compound	symmetry	theory	formation energy per atom [eV atom⁻¹]
Ra2YBiO6	Fm-3m, cubic	r²SCANh	-2.61
ZrNbTe4	P2/m, monoclinic	r²SCAN+D4	-0.76